{"formula": "gas-phase reaction Bi(NEtMe)3 → Bi(NEtMe)2 + NEtMe", "xc": "ωB97M(2)//PBE0-D3(BJ)", "remark": "not checked against measurements", "bond dissociation enthalpy, ΔH_298 [kJ/mol]": 197.6}
{"formula": "4H-silicon carbide", "case": "phosphorus-vacancy pair (P_Si–V_Si), 4H polytype, charge 0, spin 3/2, on the hexagonal site of Si and the quasi-cubic site of Si, about Cs symmetry, nucleus: Si with 4 C at 1.84 to 1.91 Å, 1.84 Å from the atom with the most spin, mean of 2 alike", "xc": "PBEsol on HSE06 geometries", "Voronoi spin population of the atom [electrons]": 0.015}
{"formula": "a-SiO₂ with a surface OH coverage of 4.1 per nm²", "case": "reaction O-[C2H6ClSi]* + Ru(EtCp)2 → O-Ru(EtCp)* + [C2H6ClSi]EtCp (Ru(EtCp)2 = bis(ethylcyclopentadienyl)ruthenium) at a full inhibitor layer of dichlorodimethylsilane (bound by SiMe2Cl2 + H* → SiC2H6Cl* + HCl; 2.8 per nm²), less one molecule per cell,, 1.45 nm² of surface per supercell", "xc": "HSE06-D3(BJ)//r2SCAN+rVV10", "remark": "not checked against measurements; from a constrained structure, not a true saddle; one patch of a glass that a learned potential made; the slab has a lower form", "ETS − E(separated reactants) [eV]": 2.19, "activation energy Ea referenced to the adsorbed state [eV]": 3.13}
{"formula": "bare Ge(100) in the p(2×2) buckled-dimer reconstruction", "case": "B atom (in BCl2; bonded to 2 Cl, and to Ge of the surface) of reacted BCl3 (split into BCl2 (on Ge) and Cl (on Ge)), coverage 0.78 × 10¹⁴ cm⁻²", "xc": "r2SCAN+rVV10", "remark": "other products may be lower", "r(B-Cl) [angstrom]": 1.74, "distance from adsorbate B to the bonded surface Ge atom [angstrom]": 2.05, "height above the topmost non-hydrogen atom of the adsorbate-free surface [angstrom]": 1.5}
{"formula": "aqueous cleavage of the Sn-O bond of Sn(OH)3-OZn(OH)(H2O)2 (a cluster model of an oxide of In, Ga, Zn or Sn, such as IGZO or ITO) by OH⁻", "case": "with 3 extra water molecules treated explicitly, 1 mol L⁻¹ etchant, via hydrolysis", "xc": "PBE0-D3(BJ)/SMD//B3LYP-D4", "remark": "this method missed its lab check; the metal has fewer neighbors than in many solids, so may react far more easily than its film; the metal may hold too few waters; ωB97M-V's barriers on metals are below measured ones; forms with a further bridge, which can be much lower, were left out", "largest free energy barrier at 25 °C measured from the reactants or any preceding minimum [kJ/mol]": 50.3, "lg(k/s⁻¹) per bond from Eyring theory at 25 °C and c(etchant) = 1 mol/L": 4.0}
{"formula": "Si(001)-2×1 with H background coverage around the reaction site and one Ge surface atom at the nearest like site not bonded to that site", "case": "reaction Ge2H6(g) → GeH3* + GeH3* (dissociative adsorption) at the two atoms of one dimer (bare Si and bare Si), slab model with a 2.36 nm² lateral cell", "xc": "r2SCAN+rVV10", "ZPE shift of the initial-state adsorption energy (before reaction) [eV]": 0.01, "difference in zero-point energy between the product and the separated reactants (product minus reactants) [eV]": 0.04}
{"formula": "OH on unpassivated, bare Cu(100)", "case": "molecular adsorbate, areal density 0.99 nm⁻²", "xc": "r2SCAN+rVV10", "min. d(O–Cu), adsorbate O to surface Cu [angstrom]": 2.14, "largest change in O–H bond distance upon adsorption [angstrom]": -0.006}
{"formula": "β-Si₃N₄(0001) bearing 6.0 NH₂ groups and 6.0 NH groups per nm²", "case": "reaction Hf-N-H* + Ti(NMe2)4 → Hf-N-Ti(NMe2)3* + HNMe2 (next cycle's ligand exchange; following N-H* + HfCl4 → N-HfCl3* + HCl and then N-HfCl3* + NH3 → N-HfCl2(NH2)* + HCl and then N-HfCl2(NH2)* + NH3 → N-HfCl(NH2)2* + HCl and then N-HfCl(NH2)2* + NH3 → N-Hf(NH2)3* + HCl; the grafted Hf is bonded to one N and two NH2 of the surface), slab model with a 1.50 nm² lateral cell", "xc": "r2SCAN+rVV10", "Bader charge of the reacting H atom at the transition state [e]": 0.46, "Bader charge of the reacting Ti atom at the transition state [e]": 2.12}